Task: estimate the HISS result for a near-interface N vacancy with incorporated F in the Si3N4/Si(001) stack (at a depth of 0.3 Å in amorphous Si3N4 from interface 1) (remark: one site in one model; the defect moves or rebonds away from this site; includes a wider rearrangement of the stack; its depth differs with its charge; the same calculation in HSE06 missed its lab check).
Answer: E(+1/0) − EV, with EV of Si 0.81 eV

Q: What does HISS give for an N-decorated O vacancy near the SiO2/Si(001) interface in model 2 (distance from interface 1 into the Si: 0.8 Å) (remark: one site in one model; includes a wider rearrangement of the stack; its depth differs with its charge; the same calculation in HSE06 missed its lab check)?
A: The E(+1/0) − EV, with EV of Si is 0.71 eV.

Task: estimate the DFT (r2SCAN) result for V_Si near the interface of HfO2 over SiO2 on Si(110) (4-fold Si-coordinated site in Si, 6.5 Å away from interface 1, where the upper Si(110) face meets SiO2) (remark: one site in one model; one charge is only metastable; a nearby site is lower; a lower state of another sort isn't counted; the same calculation in HSE06 missed its lab check).
Answer: E(+2/+1) − EV, with EV of Si -0.34 eV

Q: What does HISS give for a Si monovacancy near the interface between Si2N2O and Si(001) (Si side of interface 1, 2.3 Å in, site bound to 4 Si) (remark: one site in one model; one charge is only metastable; a nearby site is lower; a lower state of another sort isn't counted; not converged with the cell's size; the same calculation in HSE06 missed its lab check)?
A: The E(-1/-2) − EV, with EV of Si is 1.60 eV.

Task: estimate the hybrid DFT (HSE06) result for a Si monovacancy near the interface between Si4O5N2 and Si(001) (Si side of interface 1, 2.1 Å in, site bound to 4 Si) (remark: one site in one model; one charge is only metastable; this method missed its lab check).
Answer: E(+2/+1) − EV, with EV of Si -0.15 eV, depth of the (+2/+1) transition level below the Si conduction band edge 1.27 eV, thermodynamic transition level ε(+2/+1) relative to the valence band maximum of amorphous Si4O5N2 2.35 eV, conduction band minimum of amorphous Si4O5N2 minus the (+2/+1) charge transition level 3.65 eV, E(-1/-2) − EV, with EV of Si 1.45 eV and depth of the (-1/-2) transition level below the Si conduction band edge -0.32 eV